First-principles data

Crystal; Symmetry; Case; expt.; Method; Result
HfZrSiN3; I4mm; -; -; DFT-PBE; density of states within about 0.2 eV of the Fermi level 0.132 states/eV per atom
AgMo; P4/nmm; on the lattice of WMo; -; MS2; "density of states within about 0.2 eV of the Fermi level 0.694 states/eV per atom; mean Fermi velocity 4.278 10⁵ m/s"
LiMgPdSn; F-43m; -; -; PET-OMAD-S (machine-learned potential); bulk modulus 77 GPa
Pt2Al3; P-3m1; -; -; DFT-r2SCAN; volume 15.9 Å³ per atom
GeSiC2; R3m; +1.6% biaxial strain in the (0001) plane; -; DFT-PBE; volume 12.3 Å³ per atom
Mg2Ni3P; R-3m; -; -; DFT-PBE; theoretical band gap 0.00 eV
AlBAs2; P-4m2; at 4 GPa; -; DFT-PBEsol; theoretical band gap 0.45 eV
calcium carbodiimide; R-3m; +4.5% uniaxial strain along [0001], other dimensions held; -; DFT-PBEsol; "mean distance to the nearest neighbour 1.554 Å; shortest distance from Ca to its first shell of neighbours 2.495 Å; longest distance from Ca to its first shell of neighbours 2.495 Å"
Pt2Mo-type VNi2; -; -; -; DFT-PBEsol; "transverse speed of sound in a polycrystal 3.416 km/s; elastic Debye temperature 512.2 K"
GaAlN2; P3m1; -; -; PBEsol+D3(BJ); electron effective mass 0.24 electron masses
SrCuP; P63/mmc; -; -; DFT-PBEsol; "density of states within about 0.2 eV of the Fermi level 0.124 states/eV per atom; shear modulus (Hill average) 49.74 GPa; Young's modulus (Hill average) 121.7 GPa; elastic constant C11 164.0 GPa; elastic constant C12 36.56 GPa; elastic constant C13 43.12 GPa"
rock-salt RbBr; Fm-3m; -; band gap = 7.4 eV (rocksalt); DFT-PBEsol; theoretical smallest direct gap 4.219 eV